amorphous ternary oxide containing gallium and zinc in a mole ratio of 2 to 1, O atom (bonded to 2 Ga and 1 Zn at 1.85 to 1.95 Å), defect-free, melt-quenched sample 6 | HSE06 on r²SCAN geometries (remark: such values missed their lab check; a learned potential made the glass) | oxygen-17 quadrupolar coupling C_Q -3.73 MHz
gas-phase oxidative addition Pt(CH3)2(cod) + HBr → PtH(CH3)2(cod)Br, cod: 1,5-cyclooctadiene | ωB97M-V//ωB97X-D3(BJ) (remark: this method missed its lab check on transition metals' reaction enthalpies; the path may end in a higher isomer of the product) | ΔrH(298 K) -32.7 kJ mol⁻¹ | reaction Gibbs energy ΔrG at 100 °C and 1 bar 22.5 kJ mol⁻¹ | reaction Gibbs energy ΔrG at 200 °C and 1 bar 37.6 kJ mol⁻¹ | reaction Gibbs energy ΔrG at 300 °C and 1 bar 52.9 kJ mol⁻¹ | reaction Gibbs energy ΔrG at 400 °C and 1 bar 68.1 kJ mol⁻¹
reaction Ru(hfac)2(CO)2* → Ru(CF3C(O)CC(CF3)O)(hfac)(CO)2* + H* on Ru(0001) precovered with 13.2 Al per nm², 1.59 nm² cell, hfac: hexafluoroacetylacetonate | harmonic transition-state theory on rev-vdW-DF2 (remark: this method missed its lab check on clean surfaces' barriers; the barrier may be too high, as the path starts above the reactants' lowest state; the surface itself rearranges; the layer rearranges into a higher form than its reference, and a lower one may exist; the search may have missed a lower arrangement of the layer; may be too fast, as any rise to the separated fragments isn't counted) | log₁₀ of the surface reaction probability per collision from the gas phase at 300 °C 0.0
a free-standing (101) film of 8 cation layers cut from polar orthorhombic (Pca21) Hf0.5Zr0.5O2, polar axis c, Hf and Zr in alternate planes, 1×2 cell, with 3 × (OH⁻ added on the positive face and H⁺ added on the negative face) per 74 Å² cell | r²SCAN+rVV10 (remark: not checked against measurements; includes the effect of the field from its faces' net charge; the bare film is only metastable) | ΔE_rxn per pair of charges added to the faces (clean-slab reference, H₂O consumed, exothermic if negative) -2.699 eV
the reactant complex of the gas-phase oxidative addition Ru(chd)(CO)2 + H2S → RuH(chd)(SH)(CO)2, singlet; chd: 1,3-cyclohexadiene | ωB97M-V//ωB97X-D3(BJ) (remark: not checked against measurements) | ΔH(298 K) relative to separated reactants -88.0 kJ mol⁻¹
restructured amorphous Si₃N₄ with fluorine and NH, one impact of a neutral 50 eV Ar atom, incident 30° off normal, on a line 1.59 Å from H 1.0 Å below the top and 1.66 Å from N 1.8 Å below the top, slab at 0 K, at peak force on the projectile | PBEsol on r²SCAN geometries (remark: not checked against measurements; one trajectory, not a mean; a learned potential made the glass) | E_pot relative to the resting slab plus the isolated projectile 20.64 eV
clean β-Ga₂O₃(010) slab, band of the Ga-O stretch of O bonded to Ga and Mo (one mode per cell) at the reacting site after the step MoO2Cl2 → MoO2Cl* + Cl*, simulation cell of 1.4 nm² | DFT-PBEsol (remark: not checked against measurements; other bonds also changed, which the equation doesn't show; the product may have lower forms; rough, from few k-points) | IIR per cell (in-plane, x + y) 140 km/mol
thermal ALD of Co on Co(0001) from Co(tmeda)Cl2, then NH3, doses: 10 Pa for 2 s then 100 Pa for 10 s, with 5 s purges, tmeda: tetramethylethylenediamine | a mean-field microkinetic model on RPBE//rev-vdW-DF2 (worse than guessing on published processes) (remark: this model missed its lab check; depends on steps whose barriers are unknown; the model has no sink for the precursor's carbon, so any that stays limits growth; no growth of Co; that may be false, as this functional puts deposition too far uphill) | net growth per cycle (GPC) of Co at 100 °C 0.00 atoms/nm² | net growth per cycle (GPC) of Co at 200 °C 0.00 atoms/nm² | net growth per cycle (GPC) of Co at 300 °C 0.00 atoms/nm² | net growth per cycle (GPC) of Co at 400 °C 0.00 atoms/nm²
elementary step Al(CH₃)₂Cl* → Al(CH₃)Cl* + CH₃* on NiAl(110) (Al/Ni termination) precovered with 7.5 CH₃ per nm², A = 0.94 nm² | r²SCAN+rVV10//rev-vdW-DF2 (remark: the same calculation in rev-vdW-DF2 missed its lab check on clean surfaces' barriers; an adsorbed state may be short-lived; the layer has a lower arrangement that the search missed; the barrier may be far too high, as the path may not begin at the reactant's lowest pose; the saddle has no imaginary mode on a rigid slab; the layer rearranges into a higher form than its reference, and a lower one may exist) | forward barrier Ea,fwd, referenced to the adsorbed reactant 1.04 eV
Pd in place of one Nb atom in the top plane of the Nb(110) surface | r²SCAN+rVV10 on rescaled rev-vdW-DF2 geometries (remark: the same calculation in rev-vdW-DF2 missed its lab check on pure metals) | substitutional energy of Pd at the Nb site (μ_Pd and μ_Nb from the pure solids) -1.06 eV | segregation energy relative to the equivalent site 4.6 Å below the surface (negative if this site is favored) -0.13 eV
reaction of adsorbed Zn(C₂H₅)₂Cl with adsorbed WO₂Cl to form adsorbed WO₂(C₂H₅)Cl and Zn(C₂H₅)Cl on W(110) | harmonic transition-state theory on optB88-vdW//rev-vdW-DF2 (remark: the same calculation in rev-vdW-DF2 missed its lab check on barriers; a bond is so stretched that an adsorbate may be little more than its pieces; the barrier may be far too high, as the path may not begin at the reactant's lowest pose; the path may not begin at the reactant's pose; only an estimate, as no saddle converged; a reactant or product has no intact minimum) | log10(kf/s⁻¹) at 200 °C, per site at unit coverages 10.0 | log10(kf/s⁻¹) at 300 °C, per site at unit coverages 10.5 | log10(kf/s⁻¹) at 400 °C, per site at unit coverages 10.8
Ti₂AlC (P6₃/mmc), Clᵢ migration, direction of maximum diffusivity, which lies in the (001) plane | RPBE + harmonic transition-state theory on rescaled r²SCAN geometries and vibrations (remark: not checked against measurements; one saddle of the network is mostly a move of host atoms, with an assumed prefactor; a lower path may have been missed; most of the impurity would be trapped at vacancies, so a measured diffusivity would be lower) | log10 diffusivity (m²/s, T = 100 °C) -19.7 | log10 diffusivity (m²/s, T = 400 °C) -13.4 | log10 diffusivity (m²/s, T = 800 °C) -10.4 | activation energy for diffusion from the Arrhenius slope at 400 °C 1.05 eV | common logarithm of the diffusion frequency factor D₀ in m²/s at 400 °C -5.5
bare (111)-oriented rhodium surface, surface Rh atom (bonded to 9 Rh, and to Cl and W of the adsorbate; 0.2 Å above the adsorbate-free surface's top heavy atom) beside intact adsorbed WOCl4, adsorbate coverage of 1.01 per nm² | PBEsol ΔSCF on r²SCAN+rVV10 geometries (remark: its lab check passed, but had no case like this; partly dissociated, with a bond stretched by over 18%; at best metastable, as a reacted form is lower) | binding energy of the Rh 3d5/2 photoemission line (zero at the Fermi level, calibrated using one measured line) 307.04 eV | Rh 3d5/2 BE shift from the substrate signal -0.18 eV
amorphous In-Ga-Zn-O (In:Ga:Zn = 2:1:1), O atom (bonded to 2 In and 2 Zn; 3.28 Å from the defect) at interstitial H (charge -1; as H on metal; nearest metals In at 1.8 Å, Ga at 1.9 Å, Ga at 2.7 Å, Ga at 3.2 Å and In at 3.2 Å) | HSE06 on r²SCAN geometries (remark: such values missed their lab check; a learned potential made the glass; the structure isn't a minimum in HSE06; usually not the lowest form at this charge; includes a lasting rearrangement of the glass; the sign means little, as η is near 1) | oxygen-17 quadrupolar coupling C_Q 2.06 MHz
isolated Ti adatom at the A step of stepped Au(111) (square microfacet) | DFT-PBEsol (remark: the same calculation in r2SCAN+rVV10 missed its lab check on metal adatoms; the adatom is metastable, as it's lower once it enters or rearranges the surface) | E_ads(step foot) relative to the gas-phase atom (negative = exothermic) -5.465 eV
hexagonal La2O3 (P-3m1), Mn on La's site, charge -1, spin 5/2, about C3v symmetry, nucleus: La with 7 O at 2.35 to 2.81 Å, 5.52 Å from the atom with the most spin | PBEsol on HSE06 geometries | ∫(ρ↑ − ρ↓) dV over the atom's Voronoi cell 0.004 electrons
aqueous cleavage of the Si-Ge bond of SiH2-Ge on an edge of a ten-atom cage cut from silicon and capped with H, as on a (100) face, with Si elsewhere (a cluster model of SiGe) by HF, 3 added explicit waters, c(etchant) = 1 mol/L, along the associative path | r²SCAN-D4/SMD//B3LYP-D4 (remark: this method missed its lab check; rough, as its top isn't a saddle; ωB97M-V's barriers for Ge and SiGe are far above those from measured etch rates) | free energy of activation ΔG_act (25 °C, max. rise from reactants or any prior minimum) 95.4 kJ mol⁻¹ | base-10 logarithm of the per-bond Eyring rate in s⁻¹ at 25 °C and an etchant concentration of 1 mol L⁻¹ -3.9
model 2 of the amorphous SiO₂/amorphous InGaZnO₄ heterostructure, In atom (bonded to 6 O at 2.01 to 2.48 Å; 1.6 Å from the defect's centre; 2.5 Å into the amorphous InGaZnO4 from the interface) at a Ga vacancy with added H (charge 0; 1.3 Å into the amorphous InGaZnO4 from the interface) in a stack | HSE06 ΔSCF (remark: atoms' shifts narrowly missed their lab check; one small model of the interface; includes a wider rearrangement of the stack; atoms move off their sites) | In 3d core-level shift relative to the same atom in the defect-free structure -0.77 eV
amorphous ternary oxide containing gallium and zinc in a mole ratio of 5 to 1, O atom (bonded to 3 Ga; 2.97 Å from the defect) at an O vacancy (charge +2; the missing O was bonded to 3 Ga; nearest metals Ga at 2.3 Å, Ga at 2.3 Å, Ga at 2.9 Å, Ga at 3.0 Å and Zn at 3.3 Å) | DFT-r2SCAN (remark: such values missed their lab check; a learned potential made the glass; includes a lasting rearrangement of the glass; the sign means little, as η is near 1) | oxygen-17 quadrupolar coupling C_Q -4.51 MHz | quadrupolar asymmetry parameter ηQ 0.99
substitutional chlorine impurity (Cl_O) in amorphous In-Ga-Zn-O of composition In:Ga:Zn = 1:1:2, site: O, original neighbors: Zn 1.93 Å, Zn 2.01 Å, In 2.08 Å, Zn 2.11 Å, Fermi level: CBM, reference states: ½Cl₂ and ½O₂ | HSE06 (relaxed in HSE06) (remark: a learned potential made the glass; not checked against measurements; one site in one model; includes a lasting rearrangement of the glass) | formation energy in charge state +1 1.17 eV
monolayer PbSnSSe in the SnS structure (Sn, Se above, Pb, S below), undistorted form, lattice and atoms fully relaxed | DFT-PBEsol (remark: not checked against measurements; it has no polar well) | ΔE vs. the polar structure 0.01 meV per 4-atom cell
defect complex of an oxygen vacancy and an added nitrogen atom near the a-HfO₂/a-SiO₂ heterointerface, d_int = 2.0 Å (in a-HfO₂, from interface #1) | HISS (remark: one site in one model; not checked against measurements) | binding energy of N relative to a free N atom (positive if bound), charge state 0 before and after binding 6.10 eV | binding energy of N relative to a free N atom (positive if bound), charge state -1 before and after binding 9.69 eV | binding energy of N relative to a free N atom (positive if bound), Fermi level at the CBM of amorphous HfO₂ 8.87 eV
substitutional titanium on the tungsten sublattice of an unsupported 2H-WSe₂ monolayer at 2% tensile biaxial strain | DFT-HSE06 (remark: a charge is only barely stable; such values missed their lab check) | trap level Et − Ev (−1/−2) 1.66 eV | trap depth Ec − Et (−1/−2) 0.13 eV | vacuum-referenced (-1/-2) charge transition level -3.90 eV
(NH₂ + H)/AlN(10-10) at full coverage (one NH₂ atop each surface Al, one H atop each surface N), band of the rock of NH2 bonded to Al (2 modes per cell) at the reacting site before the step N-H* + Hf(NEtMe)4 → N-Hf(NEtMe)3* + HNEtMe, simulation cell of 0.9 nm² | DFT-PBEsol (remark: not checked against measurements; less sure, as it couples to atoms that were held; rough, from few k-points) | IIR per cell (in-plane, x + y) 350 km/mol
monoclinic HfO₂, defect pair of hafnium-site silicon and hafnium-site tantalum, ground-state configuration in each charge state | DFT-HSE06 (remark: the supercell may bias an open shell's anisotropy; not checked against measurements) | thermodynamic transition level ε(0/-1) relative to the valence band maximum at a hydrostatic volumetric strain of -1.5% 4.866 eV | thermodynamic transition level ε(0/-1) relative to the valence band maximum at a hydrostatic volumetric strain of +1.5% 4.663 eV | Fermi level above EV at which the stable charge state changes between 0 and -1, with -2% biaxial strain in the (001) plane 4.881 eV | Fermi level above EV at which the stable charge state changes between 0 and -1, at -1% strain under uniaxial stress along [100] 4.840 eV | Fermi level above EV at which the stable charge state changes between 0 and -1, at +1% strain under uniaxial stress along [100] 4.666 eV
α-AlF3(01-12) at its sixfold site, ligand transfer F* + BCl3 → Cl* + BFCl2, which hands Cl to a top Al atom (originally bonded to 6 F), 1.92 nm² cell | r²SCAN+rVV10 (remark: this method missed its lab check on barriers; a lower path may exist; a more strongly bound state lies off this path) | overall activation energy with desorption included, taken as the largest climb from any state to a later one 0.83 eV
the reaction IrF2* + H* → IrF* + HF* on Si-terminated IrSi(011) (axes b < a < c) precovered with 10.2 F per nm², 1.57 nm² cell | rev-vdW-DF2 (remark: this method missed its lab check on clean surfaces' barriers; the layer has a lower arrangement that the search missed; the surface itself rearranges; the search may have missed a lower arrangement of the layer; may include a further rebuilding of the surface; the clean surface's value is doubtful; the top lies below the separated reactants or products) | change in apparent activation energy relative to the clean surface, both measured from the gas phase 1.26 eV
the product complex of the gas-phase protolysis Mo(N(CH3)2)4 + CH3CH(CH3)OH → Mo(CH3CH(CH3)O)(N(CH3)2)3 + HN(CH3)2, singlet | ωB97M-V//ωB97X-D3(BJ) (remark: not checked against measurements) | ΔH(298 K) relative to separated reactants -63.8 kJ mol⁻¹
α-cristobalite SiO₂(101) slab bearing 4.9 single silanols (≡Si-OH) per square nanometer of surface, loss peak (mostly the O-H stretch of weakly hydrogen-bonded OH bonded to Si; the higher in wavenumber of 2 such) in the infrared difference spectrum (after less before, reacting groups only, field normal to the surface, 20 cm-1 line width) of the step O-HfI3* + NH3 → O-HfI2(NH2)* + HI (earlier: HfI4 binds at O-H and loses I as HI), simulation cell of 1.6 nm² | r²SCAN+rVV10 (remark: such values missed their lab check in r2SCAN+rVV10; the product may have lower forms) | harmonic frequency ω 3782 cm-1
bixbyite In₂O₃ (Ia-3), defect pair of oxygen-site carbon and indium-site tungsten, ground-state configuration in each charge state | DFT-r2SCAN (remark: not checked against measurements) | relaxation volume ΔV_rel of the +1 charge state, Fermi energy at the valence band edge -1.0 Å3 | defect relaxation volume in charge state +1 at EF = E_CBM 4.4 Å3 | gradient of formation energy against tensile biaxial strain, (001) plane, charge +1, p-type limit (EF at VBM) 10 meV/% | strain sensitivity of the defect formation energy under [110] uniaxial tensile stress, signed minimum over orientations (q = +1, Fermi level at VBM) -15 meV/% | upper limit over orientations of the formation energy vs. tensile strain slope, uniaxial stress along [110], charge +1, Fermi energy at the valence band edge 21 meV/%
planar-constrained hexagonal h-AlN doped with Si on 6.25% of cation sites and charge-balanced by 2.08% cation vacancies, in-plane lattice fixed to that of wurtzite (0001) at +2% biaxial strain, one Al₄₄Si₃N₄₈ special quasirandom structure | DFT-PBEsol (remark: not checked against measurements) | lattice constant a 3.166 angstrom | unit-cell parameter c 4.309 angstrom
bare monoclinic WO3(001), ordered monolayer of the thiol C11H25NS (R-SH → RS* + H*, R = 11-aminoundecyl, H* on a surface anion), 1.84 molecules per nm², 1 per cell | r²SCAN+rVV10 on rev-vdW-DF2 geometries (remark: not checked against measurements; protons moved, so the layer isn't quite the equation's product) | reaction energy per molecule relative to the uncoated surface and gas-phase molecules (negative = favorable) -1.89 eV